{"formula": "Al3Se4", "sg": "#215", "xc": "DFT-PBEsol", "ρ [g/cm^3]": 3.94, "E_hull (compound itself excluded from the hull) [meV per atom]": 169, "density of states at the Fermi level [per eV per atom]": 0.45}
{"formula": "NiPtF6", "sg": "R-3", "xc": "DFT-r2SCAN", "ρ [g/cm^3]": 6.42, "E_hull (compound itself excluded from the hull) [meV per atom]": -86, "cohesive energy per atom [eV per atom]": 3.75, "measured": "density = 6.35 g/cm³ (LiSbF6 type, powder)"}
{"formula": "Ba6HfO8", "sg": "#225", "xc": "DFT-r2SCAN", "ρ [g/cm^3]": 6.03, "E_hull (compound itself excluded from the hull) [meV per atom]": 67, "cohesive energy per atom [eV per atom]": 5.76}
{"formula": "Ba3Pt2", "sg": "#148", "xc": "DFT-r2SCAN", "ρ [g/cm^3]": 7.85, "E_hull (compound itself excluded from the hull) [meV per atom]": 20, "cohesive energy per atom [eV per atom]": 4.27, "density of states at the Fermi level [per eV per atom]": 0.48}
{"formula": "CdZn3O4", "sg": "P3m1", "xc": "DFT-r2SCAN", "ρ [g/cm^3]": 6.04, "E_hull (compound itself excluded from the hull) [meV per atom]": 56, "cohesive energy per atom [eV per atom]": 3.59}
{"formula": "Nb5Rh", "sg": "#65", "xc": "DFT-PBEsol", "ρ [g/cm^3]": 9.37, "E_hull (compound itself excluded from the hull) [meV per atom]": 18, "density of states at the Fermi level [per eV per atom]": 0.82}
{"formula": "TaNi4Al3", "sg": "#166", "xc": "DFT-r2SCAN", "ρ [g/cm^3]": 8.25, "E_hull (compound itself excluded from the hull) [meV per atom]": 46, "cohesive energy per atom [eV per atom]": 5.20, "density of states at the Fermi level [per eV per atom]": 0.51}
{"formula": "BaLu2O4", "sg": "#63", "xc": "DFT-r2SCAN", "ρ [g/cm^3]": 8.72, "E_hull (compound itself excluded from the hull) [meV per atom]": 45, "cohesive energy per atom [eV per atom]": 6.68}